Within rev-vdW-DF2, Ge2SbGaTe5 (P3m1) ((0001) in-plane biaxial strain of +0.5%) is found to have a strain along the (0001) plane normal of -0.641 %.
Sr3Ru2S7 (C2/m) (P = 1 GPa) was studied in PBEsol, where its average volume per atom equals 20.5 Å³/atom.
Nb2AsP3 (Cm) (-1.5% uniaxial strain along [001]) was studied in MACE-MPA-0 (machine-learned potential), where its average volume per atom equals 16.4 Å³/atom.
YBiCr2O6 (R3) (+1.2% biaxial strain in the (0001) plane) was studied in PBE, where its net magnetic moment μ equals 0.60 μ_B/atom.
InScO3 (P63/mmc) (-0.75% biaxial strain in the (0001) plane) was studied in PBEsol, where its computed direct band gap equals 2.493 eV.
Within HSE06, a nanosheet of MoS2 (uniaxial Δa/a_0 = +3% at fixed transverse dimensions, with a the shortest lattice vector) is found to have an ionization potential (IP) of 6.31 eV.
Fe4Co3Pt (P4/mmm) ((100) in-plane biaxial strain of -1%) was studied in EAM (force field), where its average volume per atom equals 11.4 Å³/atom.
Within PBEsol, GaAs (using the GaP cell parameters) is found to have an average nearest-neighbor distance of 2.354 Å and a ⟨d⟩ from the As site to its 4 NNs of 2.354 Å.
InAlN2 (R3m) (+1.6% uniaxial strain along [0001]) was studied in revTPSS (remark: doubtful: the gap is so narrow that the bands may be inverted), where its direction-averaged hole mass m_h (harmonic mean) equals 0.173 m_e.
Within PBE, GeSi2O6 (C2) is found to have a density of 3.043 g/cm3, an average nearest-neighbor distance of 1.645 Å, a lattice parameter along the a axis of 8.806 Å, a unit cell dimension b of 4.999 Å, a cell length c of 5.573 Å and an angle β between the conventional lattice vectors a and c of 90.66 degrees.
Fe7Pt (Cmmm) was studied in MACE-MPA-0 (machine-learned potential) (remark: without LO-TO splitting), where its highest Γ-point phonon frequency equals 269 cm-1.
Within PBE, LiGeSi (R3m) is found to have a formation energy from the elements of -0.06 eV per atom.